First-principles data

| Compound | Symmetry | Theory | Remark | Density ρ [g/cm³] | measured |
|---|---|---|---|---|---|
| hexagonal Tm₅Ge₃C | P6₃/mcm | r2SCAN meta-GGA | - | 9.37 | - |
| Ni3Si2 | Fdd2 | r2SCAN meta-GGA | - | 7.19 | Ni3Si2 (Cmc21): density = 6.72 g/cm³ (X-ray) |
| Y6RuBi2 | P-62m | r2SCAN+rVV10 | - | 6.94 | - |
| tetragonal CuPdOSe | P4/nmm | r2SCAN meta-GGA | - | 7.15 | - |
| tetragonal Ag₂HgSiSe₄ | I4̄2m | r2SCAN+rVV10 | - | 6.21 | - |
| orthorhombic YVO₂(SeO₃)₂ | Aem2 | r2SCAN meta-GGA | - | 4.57 | YVO2(SeO3)2 (phase not stated): density = 4.571 g/cm³ (orthorhombic, space group Amb2 setting, X-ray diffraction) |
| tetragonal LaCuOTe | P4/nmm | r2SCAN meta-GGA | - | 7.02 | - |
| rhombohedral Y₃Ir₈In | R3m | r2SCAN meta-GGA | - | 15 | - |
| tetragonal Sr₂Ag₃AuIn₄ | P4̄m2 | r2SCAN meta-GGA | - | 7.57 | - |
| orthorhombic Hf₂Co₇ | Fmmm | r2SCAN meta-GGA | - | 11 | - |
| Fe2Ta2O7 | C2/m | r2SCAN+U | - | 6.34 | - |
| RbAuUSe3 | Cmcm | r2SCAN+rVV10 | - | 7.48 | - |
| CaLaFeVO6 | Pc | r2SCAN+U | - | 5.49 | - |
| monoclinic BaCoTeO₅ | C2/c | r2SCAN+U | - | 5.79 | - |
| BiRuO4 | P21/c | r2SCAN meta-GGA | elastically unstable | 8.21 | - |
| orthorhombic Ba₈Zn | Fmmm | r2SCAN meta-GGA | - | 3.58 | - |
| orthorhombic In₃Se | Imm2 | r2SCAN+rVV10 | - | 6.60 | - |
| orthorhombic Ge₂Te₂S | Cmc2₁ | r2SCAN+rVV10 | elastically unstable | 5.61 | - |
| monoclinic Ag₂ZnGa₆ | C2/m | r2SCAN meta-GGA | elastically unstable | 7.28 | - |
| tetragonal Ag₃Cu₄F₁₂ | I4/mmm | r2SCAN meta-GGA | - | 5.72 | - |
| tetragonal BaAg₄Sb₃ | P4/mmm | r2SCAN+rVV10 | - | 7.61 | - |
| hexagonal CeIrIn | P6̄2m | r2SCAN meta-GGA | - | 11.3 | - |
| hexagonal La₃AuGa₃Ge₂ | P6̄2m | r2SCAN meta-GGA | - | 7.68 | - |
| tetragonal Ba₂Pd₃ZnSn₄ | P4̄m2 | r2SCAN meta-GGA | - | 7.64 | - |